DFT results

DFT-r2SCAN run on Y5Rh3 (space group P-1) finished: electrons per atom (filled shells, Y 4d) = 1.9, band centre from the Fermi level (filled shells, Y 4d) = -2.05 eV, electrons per atom (filled shells, Rh 4d) = 8.5, band centre from the Fermi level (filled shells, Rh 4d) = -2.60 eV
DFT-r2SCAN run on YZrGe (space group P4/nmm) finished: states at the Fermi level = 0.67 per eV per atom
DFT-r2SCAN run on Mg3Pd4Ga2 (space group P-3m1) finished: absorption of a small sphere in water (400 to 700 nm) = 33 μm²/μm³, absorption of a small sphere in water (700 to 1350 nm) = 3.1 μm²/μm³
r2SCAN+SOC run on C15H13ClN4O (space group P-1) finished: r2SCAN gap with the coupling = 3.46 eV
DFT-r2SCAN run on Rb2Na5O2Cl3 (space group I4/mmm) finished: nearest neighbours (Na–O) = 2.23 Å, nearest neighbours (Rb–O) = 2.68 Å, nearest neighbours (Na–Cl) = 3.17 Å
r2SCAN+rVV10 shifted to the HSE06 gap run on Ag2ScInSe4 (space group I-4) finished: refractive index at 589 nm (across c) = 2.86, refractive index at 589 nm (along c) = 2.92
DFT-r2SCAN run on CaAuSi (space group Pnma) finished: permittivity at 633 nm (ε1) = 6.1, permittivity at 633 nm (ε2) = 12
r2SCAN+rVV10 run on Ge2O3(SO4) (space group Pmn21) finished: bulk over shear modulus = 1.82, longitudinal sound speed = 3.60 km/s, transverse sound speed = 2.03 km/s, mean sound speed = 2.26 km/s, Debye temperature = 279 K, minimum lattice thermal conductivity = 0.73 W/(m K)
r2SCAN+rVV10 run on Sr3Mg2Bi4 (space group C2/m) finished: mean Bader charge (Sr) = 1.39 e, mean Bader charge (Mg) = 1.46 e, mean Bader charge (Bi) = -1.77 e
DFT-HSE06 run on C15H12N2O4 (space group P-1) finished: calculated least direct gap = 2.79 eV, calculated band gap with spin-orbit coupling = 2.79 eV
r2SCAN+rVV10 run on CsGaSnS4 (space group P21/m), 119Sn Mössbauer spectrum finished: isomer shift against CaSnO3 or SnO2 (Sn) = 1.32 mm/s, quadrupole splitting (Sn) = 0.77 mm/s, field gradient Vzz (Sn) = -8.96 ×10²¹ V/m², field gradient's asymmetry (Sn) = 0.46
DFT-r2SCAN run on CaFe4B4 (space group P42/n) finished: states at the Fermi level = 0.15 per eV per atom
DFT-HSE06 run on RbYHgS3 (space group Cmcm) finished: calculated least direct gap = 2.96 eV, calculated band gap with spin-orbit coupling = 2.93 eV, calculated least direct gap with spin-orbit coupling = 2.93 eV
DFT-r2SCAN run on CaMgAmNbO6 (space group Pc) finished: other spins edge below the valence band top = 2.17 eV, other spins edge above the conduction band bottom = 1.58 eV
DFT-r2SCAN run on K2Cr2O7 (space group C2/c) finished: electron density of states mass = 14 m_e, effective density of conduction states at 300 K = 1.4e+21 per cm³, distance to the next conduction band = 0.00 eV, hole mass = 16 m_e, hole density of states mass = 17 m_e, effective density of valence states at 300 K = 1.8e+21 per cm³
DFT-r2SCAN run on Y2In3 (space group Fdd2) finished: interband ε2 (0.5 eV) = 61, interband ε2 (0.75 eV) = 40, interband ε2 (1 eV) = 35, interband ε2 (1.25 eV) = 34, interband ε2 (1.5 eV) = 27, interband ε2 (2 eV) = 19
DFT-r2SCAN run on LiMgPdSb (space group F-43m) finished: states at the Fermi level per eV per atom of its element (Pd 4d) = 0.091, states at the Fermi level per eV per atom of its element (Sb 5s) = 0.034, states at the Fermi level per eV per atom of its element (Sb 5p) = 0.094
r2SCAN shifted to the HSE06 gap run on SrGa2S4 (space group Fddd) finished: refractive index at 589 nm (along a) = 2.35, refractive index at 589 nm (along b) = 2.27, refractive index at 589 nm (along c) = 2.21
r2SCAN+rVV10 run on KSrGeCl5 (space group C2/c) finished: electrons per atom (filled shells, K 3p) = 6.0, band centre from the valence band top (filled shells, K 3p) = -12.12 eV, electrons per atom (filled shells, Ge 4s) = 1.9, band centre from the valence band top (filled shells, Ge 4s) = -5.40 eV, electrons per atom (filled shells, Ge 4p) = 1.6, electrons per atom (filled shells, Cl 3p) = 5.6
DFT-r2SCAN run on SrRuF5 (space group C2/c) finished: quadrupole coupling size (Ru) = 185 MHz, highest NQR line (Ru) = 51.5 MHz
DFT-r2SCAN run on Hf2TaCo (space group P4/mmm) finished: mean Bader charge (Hf) = 1.08 e, mean Bader charge (Ta) = -0.81 e, mean Bader charge (Co) = -1.35 e
r2SCAN+rVV10 run on NaAuScTe3 (space group Cmcm) finished: nearest neighbours (Au–Te) = 2.70 Å, nearest neighbours (Sc–Te) = 2.92 Å, nearest neighbours (Na–Te) = 3.25 Å
DFT-r2SCAN run on Mg3Rh2PdSn3 (space group P-62m) finished: states at the Fermi level = 0.21 per eV per atom
DFT-r2SCAN run on Co6Ni5Pt (space group Immm) finished: site moments (Pt) = 0.37 μB
r2SCAN+rVV10 run on C4H5AgN2 (space group P21/c) finished: elastic constant (C11) = 22.4 GPa, elastic constant (C12) = 12.3 GPa, elastic constant (C13) = 8.0 GPa, elastic constant (C22) = 31.5 GPa, elastic constant (C23) = 27.0 GPa, elastic constant (C33) = 126 GPa
r2SCAN+rVV10 run on Bi3Sb2 (space group Cm) finished: elastic constant (C44) = 20.7 GPa, elastic constant (C55) = 20.9 GPa, elastic constant (C66) = 30.6 GPa, elastic constant (C15) = 13.6 GPa, elastic constant (C25) = -13.5 GPa, elastic constant (C35) = 0.2 GPa
r2SCAN+rVV10 shifted to the HSE06 gap run on Rb2NpCl2F4 (space group C2/m) finished: onset of direct absorption at 1 per μm = 6.13 eV, calculated onset above band gap = 2.06 eV, onset of direct absorption at 10 per μm = 6.71 eV, direct absorption at 589 nm = 0.00 per μm, efficiency of an ideal solar cell 0.5 μm thick by direct absorption = 0.0 %
DFT-r2SCAN run on Pt2AuIn2 (space group P4/mbm) finished: electrons per atom (filled shells, Pt 5d) = 9.1, band centre from the Fermi level (filled shells, Pt 5d) = -3.27 eV, electrons per atom (filled shells, Au 5d) = 9.7, band centre from the Fermi level (filled shells, Au 5d) = -4.03 eV, electrons per atom (filled shells, In 5s) = 1.1, band centre from the Fermi level (filled shells, In 5s) = -6.36 eV
r2SCAN+SOC run on Ra2ZnBi2 (space group Ibam) finished: valence spin splitting = 0.00 meV, valence spin splitting coefficient α = 0.00 eV Å, conduction spin splitting = 0.00 meV, conduction spin splitting coefficient α = 0.00 eV Å
r2SCAN+rVV10 run on Fe2NbS3 (space group P21/m) finished: plasma frequency = 0.98 eV, rms Fermi velocity = 1.94 ×10⁵ m/s, resistivity times mean free path = 109 ×10⁻¹⁶ Ω m², lowest plasma frequency = 0.40 eV, highest plasma frequency = 1.46 eV, resistivity times mean free path along best axis = 54.2 ×10⁻¹⁶ Ω m²
DFT-r2SCAN run on La8C3N (space group P63mc) finished: states at the Fermi level per eV per atom of its element (La 5d) = 0.57, states at the Fermi level per eV per atom of its element (La 4f) = 0.047, states at the Fermi level per eV per atom of its element (C 2p) = 0.086, states at the Fermi level per eV per atom of its element (N 2p) = 0.039
DFT-r2SCAN run on V3NiAu (space group I4mm) finished: mean Bader charge (V) = 0.47 e, mean Bader charge (Ni) = -0.50 e, mean Bader charge (Au) = -0.91 e